Simulation summary

HSE06 run on Au2CuIn (space group I-4m2, tetragonal) (remark: doubtful: it includes the strain energy of another functional's geometry) finished: structural energy difference relative to the Pmmn form = -1.87 meV atom⁻¹